the reaction CH2NH* → CH2N* + H* on Al/Cu-terminated η2-CuAl(001) (axes b < c < a) by r²SCAN+rVV10//rev-vdW-DF2 (remark: not checked against measurements) → ΔE_rxn (species adsorbed separately) 0.65 eV
reaction Co(acac)2* → Co(acac)* + acac* on Al/Co-terminated CoAl(110), acac: acetylacetonate by RPBE//rev-vdW-DF2 (remark: this method puts whole depositions too far uphill; the program warned about an electronic state) → ΔE_rxn (species adsorbed separately) -0.63 eV